Computed values

[r²SCAN] Ca4Zr3PbO12 in Im-3m, cubic: mass density = 4.914 g/cm³, mean NN distance = 2.224 Å, a = 8.258 Å, mean bond length between the Ca site and its 12 nearest neighbours = 2.920 Å
[r²SCAN] Mg5Si in P-62m, hexagonal: mass density = 2.002 g/cm³, mean NN distance = 3.012 Å, a = 5.306 Å, length of lattice vector c = 5.088 Å, mean bond length between the Mg site and its 12 nearest neighbours = 3.085 Å
[r²SCAN] Ba2IrAuN in P4/mmm, tetragonal: mass density = 8.964 g/cm³, mean NN distance = 2.598 Å, a = 5.770 Å, length of lattice vector c = 3.771 Å, mean bond length between the Ir site and its 2 nearest neighbours = 1.885 Å
[r²SCAN] Na2MgCl4 in Cmmm, orthorhombic: mass density = 2.093 g/cm³, mean NN distance = 2.593 Å, a = 8.028 Å, b = 11.10 Å, length of lattice vector c = 3.778 Å, mean separation ⟨d⟩ between sodium and its 6 closest neighbors = 2.776 Å